First-principles data

compound & symmetry & system & method & formation energy [eV] \\
\hline
LaRhSn & P-62m & neutral point defect Vac_La, La-rich & r²SCAN & 3.92 \\
CaAl2O4 & P21 & neutral point defect Vac_O, O-rich & r²SCAN & 6.45 \\
T2-MgAl2C2 & P-3m1 & neutral point defect Vac_Al, Al-rich & r²SCAN & 4.59 \\
BiCu3O6 & Cmmm & neutral O vacancy, O-rich & r²SCAN & 0.60 \\
CaPtGe2 & Immm & neutral point defect Vac_Ca, Ca-rich & r²SCAN & 2.96 \\
GaAl2N3 & Cmc21 & neutral point defect Vac_N, N-rich & r²SCAN & 5.18 \\
Cu5Zn4Te3O18 & C2/c & neutral point defect Vac_O, O-rich & r²SCAN & 1.99 \\
Fe2Pt & I4/mmm & neutral Fe vacancy, Fe-rich & r²SCAN & 0.94 \\
CuIn3Sb2Te2 & P-4m2 & neutral point defect Vac_Cu, Cu-rich & r²SCAN & 0.32 \\
chalcopyrite CuGaTe2 & - & neutral point defect Vac_Cu, Cu-rich & r2SCAN+rVV10 & 0.12 \\
SrPd2Ag3 & P6/mmm & neutral point defect Vac_Pd, Pd-rich & r²SCAN & 0.93 \\
Ag2InBSe4 & I-4 & neutral point defect Vac_Ag, Ag-rich & r2SCAN+rVV10 & 0.38 \\
Cu2Nb8O21 & C2/m & neutral point defect Vac_O, O-rich & r²SCAN & 4.43 \\
CoAl4 & Cmmm & neutral Co vacancy, Co-rich & r²SCAN & 2.11 \\
X2-Sc2SiO5 & - & neutral point defect Vac_Sc, Sc-rich & r²SCAN & 13.48 \\
Cu2ZnGeTe2S2 & C2 & neutral point defect Vac_Te, Te-rich & HSE06 & 1.45 \\